## α-cristobalite SiO2(101) with 4.9 single silanols per nm², C atom (in C4H11O2Si; bonded to 3 H and O) of the adsorbed product of the step O-Si(nPr)(OMe)2* + H2O → O-Si(nPr)(OH)(OMe)* + MeOH (earlier: Si(nPr)(OMe)3 binds at O-H and loses OMe as MeOH), coverage 0.61 per nm²
r2SCAN ΔSCF on r2SCAN+rVV10 geometries results
remark: not checked against measurements; the product may have lower forms
core-level C 1s binding-energy shift (relative to C bonded to 3 H and O in gaseous Si(nPr)(OMe)3): -0.21 eV
initial-state part of the C 1s shift (relative to C bonded to 3 H and O in gaseous Si(nPr)(OMe)3): 0.47 eV
final-state (screening) part of the C 1s shift (relative to C bonded to 3 H and O in gaseous Si(nPr)(OMe)3): -0.68 eV

## In-Ga-Zn oxide (amorphous, 4:2:3 metal atomic ratio), O atom (bonded to 3 In; 3.14 Å from the defect) at an O vacancy holding two H (charge 0; as two H on metals; the missing O was bonded to 3 In; nearest metals In at 2.0 Å, In at 2.2 Å, In at 2.3 Å, Ga at 3.0 Å and Zn at 3.1 Å)
r2SCAN results
remark: not checked against measurements; a learned potential made the glass; with the core hole its sign may differ
initial-state O 1s binding-energy shift (relative to its element's mean in the defect-free film): -0.20 eV
initial-state O 1s binding-energy shift (relative to the same atom without the defect): 0.05 eV

## RuCl2(CO)3 on the (0001) surface of ruthenium
detailed balance with unit sticking on RPBE//rev-vdW-DF2 results
remark: the same calculation in rev-vdW-DF2 missed its lab check on binding energies; some starts fell apart, so it may be short-lived
log10 of the desorption rate constant in s⁻¹ (200 °C): -10.6
log10 of the desorption rate constant in s⁻¹ (300 °C): -5.7
log10 of the desorption rate constant in s⁻¹ (400 °C): -2.3

## the reaction Ni(tmeda)Cl2* → NiCl2* + tmeda* on Ni/Si-terminated NiSi(111), tmeda: tetramethylethylenediamine
harmonic transition-state theory on RPBE//rev-vdW-DF2 results
remark: may be bound too weakly, as this method favours another spin; the path may rise further; it probably has a faster way to split; only an estimate, as no saddle converged
log10 of the forward rate constant in s⁻¹ (200 °C): 8.0
log10 of the forward rate constant in s⁻¹ (300 °C): 8.7
log10 of the forward rate constant in s⁻¹ (400 °C): 9.2
log10 of the backward rate constant in s⁻¹ (300 °C, per site at unit coverages): -0.3
log10 of the reaction probability per collision from the gas (300 °C): -4.5

## pristine (100) facet of Cu, ordered monolayer of the phosphonic acid C12H27O3P (R-PO(OH)2 → RPO3* + H2, R = dodecyl), 5.26 molecules per square nanometre, with 2 in the computational cell
optB88-vdW on rev-vdW-DF2 geometries results
remark: not checked against measurements; noisy by about 0.05 eV
work function of the uncoated surface: 4.83 eV

## ZrN/Al0.75Sc0.25N/ZrN stack in short circuit ((0001)-oriented wurtzite film, N-terminated (111) electrodes), 8 cation planes thick, ordered alloy with zigzag chains of the rarer cation, rock-salt ZrN strained to fit the film, single domain, at the interface that the polarization points toward
r2SCAN+rVV10 results
remark: not checked against measurements; an electrode reconstructed; an interface reacted
areal density of contacts from the film's Al to the electrode's N: 8.4 per nm²
shortest length of contacts from the film's Al to the electrode's N: 1.93 Å
mean length of contacts from the film's Al to the electrode's N: 1.93 Å
areal density of contacts from the film's Sc to the electrode's N: 2.8 per nm²
shortest length of contacts from the film's Sc to the electrode's N: 2.12 Å
mean length of contacts from the film's Sc to the electrode's N: 2.12 Å

## amorphous oxide of In and Zn in the atomic ratio 5:1, H atom (neighbours In at 1.83 Å (which has 4 O), In at 2.31 Å (5 O); nearest O at 2.67 and 2.77 Å) at an O vacancy holding one H (charge +1; as H on metal; the missing O was bonded to 3 In and 1 Zn; nearest metals In at 2.0 Å, Zn at 2.5 Å, In at 2.6 Å, In at 2.8 Å and In at 3.0 Å)
HSE06 on r2SCAN geometries results
remark: such values missed their lab check, which had only other elements; a learned potential made the glass
quadrupole coupling C_Q of ²H: 0.040 MHz
field-gradient asymmetry η: 0.50

## a-Al2O3 with an OH site density of 7.2 sites/nm², reaction Ru(tmm)(CO)3 → Ru(tmm)(CO)2* + CO (Ru(tmm)(CO)3 = tricarbonyl(trimethylenemethane)ruthenium) at a full inhibitor layer of (dimethylamino)trimethylsilane (bound by SiMe3(NMe2) + H* → SiC3H9* + C2H7N; 2.7 per nm²), less one molecule per cell,, A = 1.11 nm² per cell
ωB97M-V//r2SCAN+rVV10 results
remark: not checked against measurements; one patch of a glass that a learned potential made; the slab has a lower form
transition-state energy (relative to the separated reactants): 0.65 eV
activation barrier (from the adsorbed state): 1.50 eV
shift of the transition-state energy by the inhibitor (inhibited less uninhibited surface, each at its best site): -0.05 eV
reaction energy (from the separated reactants to the adsorbed products): 0.51 eV
reaction energy (from the separated reactants to the separated products): 0.64 eV